First-principles data

| Compound | Theory | Remark | Thermochemical threshold at 0 K [eV] |
|---|---|---|---|
| gas-phase ion-pair dissociation e⁻ + SnF4(AsH3) → SnF3(AsH3)⁺ + F⁻ + e⁻ | B2GP-PLYP-D3(BJ)//ωB97X-D3(BJ) | not checked against measurements | 8.94 |
| gas-phase DEA channel V(NH2)4 + e⁻ → V(NH2)3 + NH2⁻ | r2SCAN-D4//ωB97X-D3(BJ) | not checked against measurements | 2.88 |